Computed values

Task: estimate the optB88-vdW//rev-vdW-DF2 result for the reaction SiCl3F* → SiCl2F* + Cl* on Co/Si-terminated CoSi2(110) (remark: not checked against measurements).
Answer: ΔE_rxn (species adsorbed separately) -0.80 eV

Q: What does rev-vdW-DF2 give for the reaction SiH₂I₂* → SiHI₂* + H* on Si-terminated NbSi₂(10-12) precovered with 3.9 N(CH₃)₂ per nm² (simulation cell of 1.53 nm² in the surface plane) (remark: not checked against measurements; an adsorbed state may be short-lived; it may split as it lands; the surface itself rearranges; a bond is so stretched that an adsorbate may be little more than its pieces; the layer rearranges into a higher form than its reference, and a lower one may exist)?
A: The ΔE_rxn (species adsorbed separately) is -0.65 eV.

Q: What does RPBE//r2SCAN+rVV10 give for the reaction Ga(CH3)2* → GaCH3* + CH3* (decomposition of an adsorbed fragment; the group's CH3 moves to a surface In atom that is three or more bonds from its site, and its Ga atom bonds to a surface N atom that is two bonds from its site) at two bonded surface atoms (In-H and N-Ga(CH3)2) on otherwise clean InN(10-10) surface (1.61 nm² slab cell) (remark: not checked against measurements)?
A: The reaction energy is -0.14 eV and the ΔEr to the product at the lowest-energy site found is -0.59 eV.

Q: What does rev-vdW-DF2 give for the reaction CHCHCH* → C2H2* + CH* on Al/Cu-terminated η2-CuAl(001) (axes b < c < a) (remark: not checked against measurements)?
A: The ΔE_rxn (species adsorbed separately) is 0.63 eV.

Q: What does rev-vdW-DF2 give for the reaction Si2H6* → 2 SiH3* on Si-terminated tetragonal WSi2(112) precovered with 14.5 Si per nm² (1.24 nm² cell) (remark: not checked against measurements; the surface itself rearranges; the layer rearranges into a lower form than its reference; an adsorbed state may be short-lived; the search may have missed a lower arrangement of the layer)?
A: The ΔE_rxn (species adsorbed separately) is -1.59 eV.

Q: What does r2SCAN+rVV10//rev-vdW-DF2 give for cleavage of iodine from surface-bound AlHI, with AlH and I both staying adsorbed, on NiAl(100) terminated by aluminum (remark: this method puts whole depositions too far uphill)?
A: The ΔE_rxn (species adsorbed separately) is -0.50 eV.

Q: What does r2SCAN on r2SCAN+rVV10 geometries give for the reaction Si-O + H2 → Si-H + H-O of one molecule with one Si-O bond in amorphous SiO_x network with stoichiometry x = 1.5 (represented by Si₄₄O₆₆) (at one 1.65 Å bond picked for a low product, with the attacked Si bonded to 2 O and 2 Si, and the leaving O to 2 Si at an angle of 153° to the bond) (remark: the same calculation in r2SCAN+rVV10 missed its lab check on reaction energies; the glass is a bond-switching model)?
A: The energy change on reaction, starting from the free gas and the gas-free glass (negative when favoured) is 0.70 eV.

Q: What does r2SCAN+rVV10//rev-vdW-DF2 give for the reaction Ni(tmeda)Cl2* + Si* → Ni(tmeda)Cl* + SiCl* on Ni/Si-terminated NiSi(010) (axes b < a < c) (tmeda: tetramethylethylenediamine) (remark: this method puts whole depositions too far uphill)?
A: The ΔE_rxn (species adsorbed separately) is -0.73 eV.

Q: What does rev-vdW-DF2 give for cleavage of bromine from surface-bound CH₃Br, with CH₃ and Br both staying adsorbed, on Mo₅Si₃(110) terminated by silicon (remark: not checked against measurements)?
A: The ΔE_rxn (species adsorbed separately) is -1.84 eV.

Q: What does RPBE//rev-vdW-DF2 give for the reaction CH3CH2OH* → CH3CHOH* + H* on Ir(111) precovered with 2.9 PF3 per nm² (1.03 nm² cell) (remark: not checked against measurements)?
A: The ΔE_rxn (species adsorbed separately) is 0.11 eV.

Q: What does rev-vdW-DF2 give for Zr(CH₃C(CH₂)CH₃)Cl₃* ⟶ ZrCl₃* + CH₃C(CH₂)CH₃* over the Al termination of D023-type ZrAl₃(110) (remark: this method puts whole depositions too far uphill)?
A: The ΔE_rxn (species adsorbed separately) is 0.47 eV.

Task: estimate the rev-vdW-DF2 on r2SCAN+rVV10 geometries result for the reaction Ge-O + HCl → Ge-Cl + H-O of one molecule with one Ge-O bond in amorphous-phase GeO₂ (at a typical Ge–O–Ge linkage of 126°, breaking bond 1.74 Å, target Ge bonded to 4 O, leaving O to 2 Ge) (remark: the same calculation in r2SCAN+rVV10 missed its lab check on reaction energies; a learned potential made the glass; the attacked bond doesn't fully break).
Answer: energy change on reaction, starting from the free gas and the gas-free glass (negative when favoured) 0.62 eV

Task: estimate the rev-vdW-DF2 result for the reaction Al(CH3)2Cl* → Al(CH3)Cl* + CH3* on Al/Cu-terminated θ-CuAl2(101) (remark: this method puts whole depositions too far uphill).
Answer: ΔE_rxn (species adsorbed separately) 0.03 eV

Q: What does RPBE//rev-vdW-DF2 give for the reaction N2O* → NO* + N* on Ru(0001) precovered with 1.9 chd per nm² (1.59 nm² cell, chd: 1,3-cyclohexadiene) (remark: not checked against measurements)?
A: The ΔE_rxn (species adsorbed separately) is -1.88 eV.

Q: What does rev-vdW-DF2 on r2SCAN+rVV10 geometries give for the reaction Ga-O + CH3OH → Ga-OCH3 + H-O of one molecule with one Ga-O bond in amorphous-phase InGaZnO₄ (one site chosen for a low-lying TS, bond length 1.91 Å, attacked Ga neighbors: 5 O, leaving O neighbors: 2 Ga + 1 In, angles to the bond: 104°, 105°) (remark: the same calculation in r2SCAN+rVV10 missed its lab check on reaction energies; a learned potential made the glass; other bonds change too; the search is unsure in glasses with a metal)?
A: The energy change on reaction, starting from the free gas and the gas-free glass (negative when favoured) is 0.88 eV.

Task: estimate the optB88-vdW//rev-vdW-DF2 result for Al–N(CH₃)₂ bond scission in Al(N(CH₃)₂)2* giving Al(N(CH₃)₂)* + N(CH₃)₂* on Al-terminated Ni₂Al₃(10-11) (remark: this method puts whole depositions too far uphill).
Answer: ΔE_rxn (species adsorbed separately) -0.11 eV